DFT results

## Y2Co4Si3P in P4mm
PET-OMat-S (machine-learned potential) results
shear modulus (Hill average): 92.63 GPa
Young's modulus (Hill average): 229.4 GPa
elastic constant C11: 250.6 GPa
elastic constant C12: 79.16 GPa
elastic constant C13: 103.1 GPa
elastic constant C33: 243.2 GPa

## TiV3Mo8 in P-4m2
r²SCAN results
net moment: 0.21 μB/atom

## Na2InGaTe4 in No. 121
r²SCAN results
volume: 36.1 Å³/atom

## Pb2Mg2SeTe3 in No. 115
r²SCAN results
volume: 37.7 Å³/atom

## FeMn3Ni3 in R3m
GGA-PBEsol results
volume: 10.3 Å³/atom

## ScGaN2 in No. 8
GGA-PBEsol results
hole mass (harmonic mean over directions): 0.337 m_e

## InGa7Te2Se6 in No. 156
rev-vdW-DF2 results
volume: 27.0 Å³/atom

## BaAg2As2 in No. 139
r²SCAN results
reflectance at 589 nm: 38.66 %
refractive index at 589 nm: 3.001
extinction coefficient at 589 nm: 1.887
refractive index at 193 nm: 1.387
extinction coefficient at 193 nm: 1.816

## zinc blende ZnO
GGA-PBEsol results
remark: doubtful
median energy of the optical transitions: 4.831 eV

## K2Cu in No. 191
r²SCAN results
volume: 35.9 Å³/atom

## IrPtNiSi3 in No. 25
HSE results
remark: doubtful: it includes the strain energy of another functional's geometry
energy of formation: -0.44 eV/atom

## TaNbN2 in No. 8
GGA-PBEsol results
density of states within about 0.2 eV of the Fermi level: 0.269 states/eV per atom

## ScPtAgAl in F-43m
GGA-PBEsol results
elastic constant C44: 47.22 GPa
Poisson's ratio (Hill average): 0.391
longitudinal speed of sound in a polycrystal: 4.407 km/s
transverse speed of sound in a polycrystal: 1.863 km/s
elastic Debye temperature: 246.9 K

## MgCdZn2O4 in No. 6
MACE-MPA-0 (machine-learned potential) results
shear modulus (Hill average): 31.88 GPa
Young's modulus (Hill average): 87.01 GPa
Poisson's ratio (Hill average): 0.365
longitudinal speed of sound in a polycrystal: 5.397 km/s
transverse speed of sound in a polycrystal: 2.490 km/s
elastic Debye temperature: 351.8 K

## CrInO4 in No. 164
r²SCAN results
computed smallest direct gap: 1.419 eV

## Ru2Co5Ni in I4/mmm
BEEF-vdW results
net moment: 1.36 μB/atom

## SrPS4 in P-1
WC results
volume: 24.4 Å³/atom

## 4H-silicon carbide, relaxed from P63mc
DD-RSH-CAM results
computed smallest direct gap: 4.569 eV
lab value: SiC (cubic, F-43m): smallest direct gap 6.0 eV (300 K)

## Ca3Zn2Ga in P-3m1, +1% biaxial strain in the (10-10) plane
MACE-MPA-0 (machine-learned potential) results
volume: 25.3 Å³/atom

## CoPtAl6 in R3m
GGA-PBEsol results
computed band gap: 0.00 eV

## TiAl6 in No. 12
EAM (force field) results
bulk modulus: 62 GPa

## titanium nitride in No. 221
MS2 results
remark: doubtful: it includes the strain energy of another functional's geometry
energy relative to the WC type structure: 733.5 meV/atom

## molybdenum monoboride in No. 141, P = 2 GPa
r²SCAN results
density of states within about 0.2 eV of the Fermi level: 0.309 states/eV per atom

## In4ZnS3 in No. 13
GGA-PBEsol results
density of states within about 0.4 eV of the Fermi level: 0.293 states/eV per atom

## Pb2TeSe in P4mm
TM results
remark: doubtful: it includes the strain energy of another functional's geometry
energy of formation: -0.34 eV/atom

## RhPdAs in No. 189, [0001] axis strained by +2%, remaining dimensions unchanged
r²SCAN results
density of states within about 0.2 eV of the Fermi level: 0.272 states/eV per atom
energy relative to the unstrained cell: 3.823 meV/atom
uniaxial stress, positive in tension: 4.263 GPa

## zinc blende cadmium sulfide, [110] axis strained uniaxially by +2%
DFT-LDA results
hole mass (harmonic mean over directions): 0.258 m_e
energy relative to the unstrained cell: 1.535 meV/atom
uniaxial stress, positive in tension: 1.043 GPa
lab value: unstrained CdS (P63mc): hole mass 0.8 m_e (density-of-states)

## Ba4PbO5 in I4/m
HSE results
remark: doubtful
hole mass (harmonic mean over directions): 0.717 m_e

## hexagonal zinc sulfide, initial structure: wurtzite
GGA-PBEsol results
energy relative to the P63mc structure: 1.96 meV/atom

## Ca3Cd4In2 in No. 12
r²SCAN results
mean distance from the Cd site to its first shell of neighbours: 3.148 Å

## Cu2ZnGaTe4 in No. 82, [100] axis strained uniaxially by -1%
HSEsol results
computed band gap: 0.00 eV

## Ti7CoCu8 in No. 25
WC results
density of states within about 0.4 eV of the Fermi level: 0.688 states/eV per atom